At the PBEsol, with HSE06's band energies level, zinc-blende AlN (carriers: holes) shows a μh (best axis, full matrix elements) of 26 cm2/V·s, a weighted hole mobility μ(m*_DOS/me)^(3/2) of 460 cm2/V·s, a hole momentum relaxation time of 22 fs, a fraction of hole resistivity due to acoustic-phonon scattering of 65 % and a HSE06 valence-band density-of-states mass of 6.81 m_e.